Computed values

OFR2 run on Mg₂Cd₃STe₄ (space group Imm2) finished: calculated minimum direct band gap = 1.167 eV
r2SCAN meta-GGA run on YZr₂N₃ (11-20) (space group P-3m1), thickness t = 9.8 Å finished: density of states within about 0.2 eV of the Fermi energy = 0.329 states/eV per atom
MS-B86bl run on Ir₂NiCu₂Al₃ (space group Cmm2), Ir(Cu) (q = 0), 32-atom supercell, referenced to the pure elements (remark: doubtful: it includes the strain energy of another functional's geometry) finished: energy of formation = 0.04 eV
HSE06 hybrid DFT run on Pd₂Cu₃ (space group C2/m), V(Cu) (q = 0) (site 2 of 2), supercell of 30 atoms finished: density of states within about 0.4 eV of the Fermi energy = 0.207 states/eV per atom
r2SCAN meta-GGA run on MgCd₇Te₈ (space group R3m), Se(Te) (site 2 of 8), 1 in every 24 substituted finished: substitution energy E_sub = -0.31 eV
r2SCAN meta-GGA run on Pb5SnS3Se3 (space group P3m1), Sb substituting for S (site 1 of 3), 1 in 9 (remark: doubtful) finished: total spin moment per cell = 0.494 μB, largest single-site spin moment (m_max) = 0.106 μB
HISS run on YMn₄Si₂ (100) (space group Cmmm), thickness t = 9.6 Å finished: density of states within about 0.2 eV of the Fermi energy = 0.275 states/eV per atom
rVV10 run on vanadium(IV) telluride (space group P-6m2), Sb(Te) (site 1 of 4), Sb doping level: 12.5% finished: density of states within about 0.4 eV of the Fermi energy = 0.687 states/eV per atom, spin polarization P close to the Fermi level = -7.73 %, total spin moment per cell = 4.183 μB, largest single-site spin moment (m_max) = 1.383 μB
HSE06 hybrid DFT run on HfTiSi₂O₈ (space group Pm) finished: calculated largest energy gap near the Fermi level = 3.513 eV, calculated energy gap between occupied and unoccupied states = 3.513 eV
r2SCAN meta-GGA run on AuBiTe, (001)-oriented film, around 10 Å in thickness, indices relative to the ordered structure's axes finished: calculated minimum direct band gap = 0.419 eV
PET-OMat-S (machine-learned potential) run on Lu₂PdCu (space group Pmc2₁) finished: E_form = -0.65 eV atom⁻¹
HSE06 hybrid DFT run on Hg₂Zn₃Se₂STe₂ (space group Cm) finished: density = 6.413 g/cm³, nearest-neighbor distance averaged over all atoms = 2.511 Å, cell parameter a = 14.08 Å, unit-cell edge length b = 4.236 Å, c-axis lattice parameter = 10.44 Å, ∠(a, c) of the conventional cell = 119.8 °
evGW0@r2SCAN run on Cs2PbCl6 (space group P-3), neutral Cl vacancy, 27-atom cell finished: calculated largest energy gap near the Fermi level = 2.589 eV, calculated energy gap between occupied and unoccupied states = 1.827 eV
r2SCAN meta-GGA run on MgAgSn (110) (space group I4/mmm), thickness t = 9.0 Å finished: density of states within about 0.2 eV of the Fermi energy = 0.265 states/eV per atom
r2SCAN meta-GGA run on InAu2Sb (space group R-3m), (11-20) surface, 10.4 Å film (remark: doubtful: the cell's symmetry or starting geometry may have kept it from a lower structure) finished: work function Φ = 4.54 eV
HSE06 hybrid DFT run on Ti10NiSnSb4 (space group C2), neutral Ti vacancy (6-fold site), 32-atom cell, from the pure elements (remark: doubtful: it includes the strain energy of another functional's geometry) finished: energy of formation = 1.89 eV
WC run on Ba2SrCa (space group P4mm), (110) surface, 10.1 Å film finished: density of states within about 0.2 eV of the Fermi energy = 0.854 states/eV per atom
HSE12s run on La₂Rh₃CuAl₄ (space group P-4m2) finished: density of states within about 0.4 eV of the Fermi energy = 0.602 states/eV per atom
rVV10 run on PbAt₂ (space group P6₃mc), atomically thin sheet, 1 ML finished: E_form = -0.58 eV atom⁻¹
r2SCAN+SOC run on SrZnGa₂Sn (100) (space group Imm2), thickness t = 4.5 Å finished: work function Φ = 3.87 eV
PET-MAD-S 1.6 (machine-learned potential) run on Ti₄MoBi (110) (space group C2/m), thickness t = 12.9 Å finished: surface energy σ = 1.60 J m⁻²
SevenNet-l3i5 (machine-learned potential) run on Engel's salt (KMgH₉C₂O₁₀), Hᵢ (q = 0), 46-atom supercell, referenced to the pure elements finished: energy of formation = 2.60 eV
GGA-PBEsol run on CsCl-type cobalt monosilicide, In(Si), 1 in every 16 substituted finished: cell parameter a = 2.784 Å, ⟨d⟩ from the doped site to its 8 NNs = 2.618 Å, ΔV_atom/V_atom = 3.223 %
r2SCAN meta-GGA run on BaSn2Te3 (space group Pmc21), (110) surface, 8.2 Å film finished: ionization potential = 4.51 eV